1. orthorhombic Cu2Au3Sn (space group Cmmm): HSE12s calculated electronic band gap 0.0 eV
2. tetragonal YSc2AlC (space group P4/mmm): DFT (r2SCAN) B0 97 GPa